Simulation summary

La2AgCu (space group P4/mmm); PET-OMAD-S (machine-learned potential); second-order elastic constant C44: 20.14 GPa; Hill-averaged Poisson ratio: 0.408; longitudinal wave velocity of the polycrystalline aggregate: 3.145 km/s; polycrystalline transverse sound velocity: 1.238 km/s; elastic-constant Debye temperature TD: 143.5 K
Ti3Cu (110) (space group P4/mmm), 8.1 Å thick layer; r²SCAN; surface energy σ: 2.0 J/m2
CaAl2Te4 (space group I422); PBEsol; lowest zone-center optical phonon frequency (negative if imaginary): 47.88 cm⁻¹; mean electronic dielectric constant ε∞: 8.996; directionally averaged long-wavelength refractive index: 2.999
Rb3K2CuP2 (space group R-3m); PBEsol; average volume per atom: 30 Å^3/atom
CoPt3Ni3 (11-20) (space group R3m), 4.0 Å thick layer; r²SCAN; vacuum work function: 4.7 eV
AgCu2Al (space group P4mm); r2SCAN+SOC; DOS within ~0.4 eV of EF: 0.255 states/eV per atom
Y4Ge2N (space group I4/mmm), (001) surface, 15.1 Å film; TM (remark: doubtful: it includes the strain energy of another functional's geometry); surface energy σ: 1.0 J/m2
Ni2InTe (010) (space group Pbcm), 10.2 Å thick layer; PBEsol; DOS within ~0.2 eV of EF: 0.637 states/eV per atom
Cd4Hg3S5Se2 (space group Cm), I_Se (next to 3 Cd and 1 Hg), 1 out of 6; HSE06; substitutional energy: 0.8 eV
2H delafossite YCuO2, Si_Cu, 1 out of 8; sX-LDA (remark: doubtful); calculated widest band gap in the vicinity of the Fermi level: 1.025 eV; vs experiment: undoped YCuO2 (phase not stated): optical gap 3.5 eV
Fe3Ga, film, in (10-10) orientation,, around 13 angstroms thick, outermost iron swapped out for cobalt; BEEF-vdW; DOS within ~0.2 eV of EF: 0.678 states/eV per atom; DOS spin polarization near EF: -38.63 %; maximum spin magnetic moment on a single atom: 2.322 Bohr magnetons
Nb2W2S3Se5 (space group Pm), S_Se^{0} (site 5 of 5), supercell of 24 atoms; r2SCAN+D3(BJ); mean outward displacement of first-shell atoms from the defect site: -0.038 Å; maximum host-atom displacement Δr_max: 0.049 Å
Sr5Bi3 (space group P63/mcm), Eu substituting for Sr (14-fold site), 1 in 20; SevenNet-l3i5 (machine-learned potential); substitutional energy: 0.0 eV
Ca2Rh3AgO8 (space group R3m), Vac_O^{0} (next to 1 Ca, 3 O and 3 Rh), 56-atom host supercell, chemical potentials taken from the elemental phases; HSE06 (remark: doubtful: it includes the strain energy of another functional's geometry); formation enthalpy: 3.5 eV
TiTaWRu (space group P4mm); PET-MAD-S 1.6 (machine-learned potential); average volume per atom: 16 Å^3/atom
OsGe (space group P213); PBEsol; absorption edge at α = 10 μm⁻¹: 0.818 eV; reflectance at 589 nm: 50.75 %; real refractive index (589 nm): 4.671; imaginary part of the refractive index at 589 nm: 2.403; real refractive index (193 nm): 2.734; imaginary part of the refractive index at 193 nm: 3.028